Calculated properties

Calculations on the reaction Rh(cod)(Cp)* + O* → Rh(Cp)* + cyclo[CH(O)CH2CH2CHCHCH2CH2CH]* on Rh(211) precovered with 7.9 O per nm² (1.78 nm² cell, cod: 1,5-cyclooctadiene) with harmonic transition-state theory on optB88-vdW//rev-vdW-DF2 (remark: the same calculation in rev-vdW-DF2 missed its lab check on clean surfaces' barriers; the surface itself rearranges; the layer rearranges into a higher form than its reference, and a lower one may exist; an adsorbate's ring lies on the surface, and has nearly left its metal; the barrier may be too high, as the path starts above the reactants' lowest state; the barrier may be too low, as DFT didn't follow the whole path; DFT didn't follow the whole path; may be too fast, as any rise to the separated fragments isn't counted) yield a log₁₀(k1/s⁻¹), forward step, per site with θ = 1 for each adsorbed reactant, T = 200 °C of -0.5, a log₁₀(k1/s⁻¹), forward step, per site with θ = 1 for each adsorbed reactant, T = 300 °C of 2.1 and a log₁₀(k1/s⁻¹), forward step, per site with θ = 1 for each adsorbed reactant, T = 400 °C of 3.9. With HSE06, we obtain for a defect pair of a magnesium-on-silicon substitution and a scandium-on-silicon substitution (MgSi–ScSi) in 4H-SiC [P6_3mc] (4H polytype, charge 0, spin 3/2, on the hexagonal site of Si and the quasi-cubic site of Si, about Cs symmetry, nucleus: Si with 4 C at 1.85 to 1.89 Å, 3.49 Å from the atom with the most spin, mean of 2 alike) (remark: the ground state is unsure) a N↑ − N↓ in the atom's Voronoi cell of 0.002 electrons, a s-orbital spin population in the atom's PAW sphere of -0.003 electrons, a p-projected spin magnetization within the atom's PAW sphere of -0.003 electrons and an integrated d spin density inside the atomic PAW sphere of 0.008 electrons. Calculations on an O atom (bonded to 4 Zn; 3.12 Å from the defect) at interstitial H (charge -1; as a hydroxyl; nearest metals Zn at 2.5 Å, Zn at 2.7 Å, Zn at 2.8 Å, Zn at 2.8 Å and Ga at 3.0 Å) in amorphous indium gallium zinc oxide with an atomic ratio of In:Ga:Zn = 1:1:4 with HSE06 on r2SCAN geometries (remark: such values missed their lab check; a learned potential made the glass; metals trap two of the electrons, and in HSE06 such forms are almost never as stable as charge +1) yield a NQCC C_Q for ¹⁷O of -2.25 MHz. With PBEsol on r2SCAN geometries, we obtain for a germanium-on-tantalum substitution (GeTa) in TaN [P-6m2] (chemical potentials bounded by the elemental phases or spontaneous vacancy formation, competing compounds not considered) (remark: not checked against measurements) a Ge impurity formation energy in the Ta-rich limit, referenced to bulk Ge of 4.32 eV and a Ge impurity formation energy in the N-rich limit, referenced to bulk Ge of 1.65 eV. Calculations on an O vacancy occupied by a single H atom in amorphous In-Ga-Sn-O (In:Ga:Sn = 1:1:1) with DD-PBE0 (remark: a learned potential made the glass; not checked against measurements; some of its traps are shallow in r2SCAN, and may ionise in a larger cell; at some sites another trap is over 1 eV lower) yield a standard deviation over sites of the Fermi level at which charge states +1 and -1 have equal formation energy of 0.25 eV and a σ of ε(+1/-1) over sites, after any downhill hop at each charge of 0.34 eV. Calculations on a free-standing wurtzite (P6_3mc) ZnO(0001) slab with 6 cation layers (2×2 slab, positive and negative faces covered with OH⁻ and H⁺, respectively, at 4 per 36 Å² each) with r2SCAN on r2SCAN+rVV10 geometries (remark: not checked against measurements; unsure, as the film's gap is nearly or fully closed in r2SCAN+rVV10; without spin, though a triplet is lower in r2SCAN+rVV10; includes the effect of the field from its faces' net charge) yield a surface excess energy per unit area relative to the parent crystal and gaseous H2O at 0 K, averaged over both sides of 1.171 J/m^2 and an energy with respect to bulk wurtzite (P63mc) and gas-phase H2O at 0 K of 220.3 meV per cation. Calculations on a tungsten monovacancy (VW) in 2H-WSe2 (net spin moment: 2 μB for charge 0, 3 μB for charge -1, metastable defect configuration for charge 0) with DD-r2SCAN + one-dimensional multiphonon theory with HSE06 coupling (remark: the spin is unsure; the carrier changes its orbital on the way; from an extrapolated curve; other routes probably dominate; such values missed their lab check badly, and real capture can be far faster) yield a hole capture cross-section σp at 300 K via direct multiphonon emission, defect charge q = -1 before capture of 7.2e-21 cm². Calculations on the reaction Ir(cod)Cp(g) + 69/2 O3(g) → Ir(s) + 13 CO2(g) + 69/2 O2(g) + 17/2 H2O(g) (cod: 1,5-cyclooctadiene) with ωB97M(2) with measured sublimation enthalpies (remark: the same calculation in ωB97M-V missed its lab check) yield a reaction enthalpy ΔH at T = 298 K of -138.35 eV. With transition-state theory on r2SCAN+rVV10 with RPBE's prefactor, we obtain for a single Ta adatom on Ni(111) under 1.5% of biaxial compression (remark: not checked against measurements; only a scale, as the barrier is under 3 kT) a jump rate per path along the easiest diffusion direction at 250 °C of 2.3e+11 s⁻¹ and a jump rate per path along the easiest diffusion direction at 400 °C of 3.9e+11 s⁻¹. Calculations on an O atom (neighbours Ga at 1.79 Å (which has 3 O), Zn at 1.91 Å (4 O), In at 2.15 Å (5 O); 2.91 Å from the defect) at an O vacancy with one H 3.8 Å away (charge 0; as H on metal; the missing O was bonded to 2 In and 1 Zn; the metals nearest to the vacant site are Zn at 1.6 Å, Ga at 1.8 Å, Zn at 2.2 Å, Zn at 3.1 Å and In at 3.1 Å) in amorphous indium gallium zinc oxide with an atomic ratio of In:Ga:Zn = 2:1:2 with LAK on r2SCAN geometries (remark: a learned potential made the glass; this form is never the stable one in HSE06) yield a s-orbital spin population in the atom's PAW sphere of 0.005 electrons and a p-projected spin density integrated over the atomic PAW sphere of 0.068 electrons. With LAK with a full core hole on r2SCAN geometries, we obtain for an O atom (neighbours Zn at 1.93 Å (which has 4 O), Zn at 1.97 Å (4 O), Zn at 1.98 Å (4 O), In at 2.40 Å (5 O); 3.06 Å from the defect) at an O vacancy (charge 0; the missing O was bonded to 3 In and 1 Zn; nearest metals Zn at 1.7 Å, In at 2.0 Å, In at 2.2 Å, In at 2.8 Å and Zn at 3.0 Å) in amorphous indium gallium zinc oxide with an atomic ratio of In:Ga:Zn = 5:1:3 (broadened by 1 eV, energy scale aligned to the experimental peak of ZnO) (remark: not checked against measurements; a learned potential made the glass; it may ionize in a larger cell) an O K-edge XAS peak cross-section (1st of 4 peaks) of 0.86 Mb, an O K-edge XAS peak cross-section (peak 2 of 4) of 0.72 Mb, an O K-edge NEXAFS cross section at the 3rd of 4 maxima of 0.60 Mb and an absolute height of the 4th of 4 oxygen K-edge XAS peaks of 0.40 Mb. With r2SCAN-D4//rev-vdW-DF2, we obtain for solid Zr2(C6H15NSi)2(NMe2)4 (C6H15NSi has SMILES CC[Si]([N-2])(CC)CC) (molecular solid in P21/c, primitive cell of 2 formula units, assumed to pack like the corresponding titanium compound) (remark: the same calculation in rev-vdW-DF2 missed its lab check on differences between like compounds; melting and decomposition are ignored; this method overstates metal-organics' vapor pressures, on average over tenfold) a log10(p_vap/Pa) at 25 °C of -3.5, a log10(p_vap/Pa) at 150 °C of 2.9, a log10(p_vap/Pa) at 200 °C of 4.5, a log10(p_vap/Pa) at 250 °C of 5.8 and a temperature for a sublimation pressure of 1 Torr of 402 K. With PBEsol on r2SCAN geometries, we obtain for a gallium-on-carbon substitution (GaC) in HfC [Fm-3m] (remark: not checked against measurements) a heat of solution of gallium (references: bulk Ga, diamond-phase carbon) of 3.68 eV. Calculations on a surface S atom (bonded to 2 H; accepting an H bond from S, donating an H bond to S; 2.2 Å above the adsorbate-free surface's top heavy atom) beside reacted HBr (split into Br (on Zn) and H (on S)) on zinc-blende ZnS(110) with one H2S per outermost Zn, two thirds intact and one third as SH + H (surface coverage 0.82 nm⁻²) with PBEsol ΔSCF on r2SCAN+rVV10 geometries (remark: its lab check passed, but had no case like this; the surface is metastable, as it has a lower form; other products may be lower) yield a S 2p3/2 binding energy (referenced to the vacuum level of the adsorbate-free surface, calibrated to one measured line) of 168.19 eV and a S 2p3/2 binding energy shift relative to the substrate peak of 1.71 eV. With r2SCAN ΔSCF on r2SCAN+rVV10 geometries, we obtain for a Sn atom (bonded to 3 Cl, and to 2 O of the surface) of intact adsorbed SnCl4 on bare α-Al2O3(0001) (coverage 0.73 per nm²) (remark: not checked against measurements; partly dissociated, with a bond stretched by over 18%; at best metastable, as a reacted form is lower) an initial-state Sn 3d5/2 chemical shift referenced to Sn bonded to 4 Cl atoms in the free SnCl4 molecule of -1.05 eV. Calculations on the HF/HCl-driven aqueous cleavage of the Si-N bond in the SiO_xN_y model cluster Si(OSiH3)(NH2)2-NHSiH3 (3 additional explicit water molecules, 1 M preassociated etchant, associative pathway) with ωB97M-V/C-PCM//B3LYP-D4 (remark: this method missed its lab check; probably overstates the barrier, as another protonated group would leave first; ωB97M-V's Si-N barriers are far below those from measured etch rates) yield an effective activation Gibbs energy at 25 °C (maximum rise above the lowest preceding minimum, reactants included) of 35.7 kJ mol⁻¹ and a log10 of the reaction rate per bond in 1/s from the Eyring equation at 25 °C with the preassociated etchant complex at 1 M of 6.5. With DD-r2SCAN, we obtain for a rhodium-on-hafnium substitution (RhHf) in ZrHfO4 [Pc] (net spin moment: 0 μB for charge -3, 1 μB for charge -4, metastable defect configuration for charge -3) (remark: it has rearranged away from the named sites; one charge is never the lowest (negative U)) a ΔQ (-3/-4) of 4.40 amu^½ Å and a max. atomic displacement, -3/-4 of 0.54 angstrom. With RPBE on r2SCAN geometries, we obtain for the N primary knock-on atom (PKA) in BN (h-BN structure, bonded to 3 B, 192-atom cell, 0 K, r2SCAN+rVV10 lattice parameters, PKA direction [1 -0.55 -0.45 -0.43] in four-index notation, 45° off-bond, 0.6 Å impact parameter on the N atom 5.0 Å ahead, individual trajectory, recoil energy 24.8 eV) (remark: not checked against measurements) a trajectory maximum of E_pot − E_pot(perfect crystal) of 17.08 eV. Calculations on the V_Ti–S complex in Ti2N [P4_2/mnm] (S coordinated by 5 Ti and 4 N) with RPBE on rescaled r2SCAN geometries (remark: not checked against measurements; the lowest interstitial has a host atom off its site, which may take a high barrier to reach; in the undisturbed crystal it would dissolve less, bind to vacancies more strongly and perhaps move faster) yield an interstitial S–vacancy binding energy without zero-point correction (positive = attractive) of 1.30 eV and a S–vacancy binding energy (relative to interstitial S, positive for attraction, with r2SCAN ZPE correction) of 1.32 eV. With r2SCAN+rVV10, we obtain for the band of the bend of OH bonded to Ta (mixed with the motion of the slab's own bonds; the 2nd highest in wavenumber of 3 such; 3 modes per cell) at the reacting site before the step Ta-O-H* + HfCl4 → Ta-O-HfCl3* + HCl (earlier: TaCl5 binds at O-H and loses Cl as HCl, then H2O replaces the grafted group's Cl with OH, releasing HCl (four times)) on (101)-oriented alpha-cristobalite SiO2 with 4.9 Q3 Si-OH surface sites per nm² (1.6 nm² per periodic cell) (remark: less sure, as it couples to atoms that were held) a participation of the named motion in the band of 45 %. Calculations on an O atom (bonded to 2 Ga and 1 Zn; 3.68 Å from the defect) at interstitial H (charge +1; as a hydroxyl; nearest metals Zn at 2.4 Å, Zn at 2.4 Å, Zn at 2.5 Å, In at 2.8 Å and Ga at 2.8 Å) in amorphous indium gallium zinc oxide with an atomic ratio of In:Ga:Zn = 1:3:6 with HSE06 on r2SCAN geometries (remark: such values missed their lab check; a learned potential made the glass; includes a lasting rearrangement of the glass) yield a NQCC C_Q for ¹⁷O of 4.55 MHz. Calculations on an iridium-on-tungsten substitution (IrW) in WC [P-6m2] (chemical potentials bounded by the elemental phases or spontaneous vacancy formation, competing compounds not considered) with RPBE on r2SCAN geometries (remark: not checked against measurements) yield an Ir impurity formation energy in the W-rich limit, referenced to bulk Ir of 1.87 eV and an Ir impurity formation energy in the C-rich limit, referenced to bulk Ir of 1.47 eV. With r2SCAN, we obtain for an oxygen monovacancy (VO) in C-type Sc2O3 (overall spin moment 1 μB when the defect charge is +1, 0 μB when it is 0) (remark: such values missed their lab check) an emission bandwidth at 0 K for hole capture by a center of charge 0 of 0.53 eV. With r2SCAN molecular dynamics, we obtain for the recoil ejection of Cu from the surface of (100) surface of copper, initially bare, with 3.9 chlorine atoms added per square nanometer (out-of-plane outward kick to Cu, recoil energy 5.417 eV, surface bonds 8 Cu-Cu and 1 Cu-Cl, 1.69 Å below the highest atom, 1.01 nm² cell, T 0 K, one MD run) an outward z-displacement of Cu at time 137.19 fs of 3.52 angstrom and an outward z-displacement of Cu at time 181.85 fs of 4.03 angstrom. Calculations on the reaction CH3OH* → CH3* + OH* on Al-terminated NiAl(100) with RPBE//rev-vdW-DF2 (remark: not checked against measurements) yield a reaction energy with each species adsorbed separately of -2.23 eV. Calculations on cleavage through a sheet of Li on Mo sites in the (100) plane of Mo [Im-3m] (2.52 Li per nm² or 1 per 4 primitive cells of the plane, neutral cell, cut between atomic planes 1.58 Å apart) with PBEsol on rescaled r2SCAN geometries (remark: the same calculation in r2SCAN missed its lab check; may be of another magnetic state) yield a segregation energy per Li atom from the bulk to the relaxed fracture surface (negative for an embrittler) of -2.56 eV and a change in relaxed work of separation ΔW_sep/W_sep,0 relative to the pure crystal of -14.8 %. With r2SCAN, we obtain for a germanium vacancy close to the Ge(001)/Al2O3 interface (0.6 Å into the Ge from interface 1, the upper (001) face of Ge against Al2O3, at a site bonded to 2 Ge + 2 O) (remark: one site in one model; includes a wider rearrangement of the stack; the carrier is trapped on other atoms nearby; its rebonding leaves an atom further out short of a bond; not converged with the cell's size; the same calculation in HSE06 missed its lab check) a Fermi energy relative to the Ge VBM at which charge states -1 and -2 are equally stable of 0.07 eV. With LDA, we obtain for Sr-Ti co-doped h-BN-like AlN (8.33% Sr, 8.33% Ti of cation sites), constrained to be planar (fully relaxed Al40Sr4Ti4N48 supercell, one special quasi-random structure) (remark: not checked against measurements) a lattice constant a of 3.364 angstrom and a c-axis length of 4.251 angstrom. Calculations on subsurface interstitial P under the Si-terminated hexagonal MoSi2(10-11) surface (1.4 P nm⁻², minimum-energy subsurface site no deeper than 2.15 Å) with RPBE on rescaled rev-vdW-DF2 geometries (remark: the same calculation in rev-vdW-DF2 missed its lab check on pure metals; a host atom moved far off its site; metastable, as a structure with a displaced host atom lies over 1 eV lower) yield an absorption energy of P relative to PH3(g) − 3/2 H2(g) (negative = exothermic) of 2.84 eV and an energy referenced to phosphorus adsorbed on the surface of 3.80 eV. With PBE0-D3(BJ)/SMD//B3LYP-D4 with 12 explicit outer waters, we obtain for the proton dissociation step [Ce(C3H3O4)(H2O)7]^3+ <=> [Ce(C3H3O4)(OH)(H2O)6]^2+ + H^+ in water (ligand, in any protonation state: malonate) (remark: the same calculation in ωB97M-V/SMD missed its lab check; the method's mean absolute error on like measurements is 2.2 log units) a pKa (25 °C) of -0.9. With r2SCAN, we obtain for interstitial O at the ⟨a+c⟩ mixed TD in GaN [P6_3mc] (Burgers vector b = 1/3⟨11-23⟩, ξ ∥ [0001], glide plane (1-100), most stable core structure found, defect spacing of 10.4 Å along the dislocation line) (remark: this method missed its lab check in Si; the core shifts or is rebuilt, so it depends on the defects' spacing; may not be converged with the cell's size) an Eb to the dislocation (Eb > 0 attractive), EF at midgap, q_core = +1, q_bulk = 0 of 4.26 eV, an Eb to the dislocation (q = +1, Eb > 0 attractive) of 4.44 eV, an Eb to the dislocation (q = 0, Eb > 0 attractive) of 3.58 eV and an Eb to the dislocation (q = -2, Eb > 0 attractive) of 4.88 eV. Calculations on a defect pair of a nitrogen-on-oxygen substitution and a nitrogen-on-oxygen substitution (NO–NO) in o-HfO2 [Pca2_1] (charge +1, spin 1/2, on the O site with 3 Hf at a mean 2.10 Å and the O site with 3 Hf at a mean 2.10 Å, about C1 symmetry, nucleus: Hf with 6 O at 2.10 to 2.31 Å and 1 N at 2.17 Å, 3.04 Å from the atom with the most spin) with HSE06 (remark: the electron may be partly the host's own; the isotropic part lacks core polarization) yield a ¹⁷⁷Hf Fermi contact hyperfine interaction of 83.3 MHz and a ¹⁷⁷Hf anisotropic hyperfine parameter b (A∥ = a + 2b) of 6.83 MHz.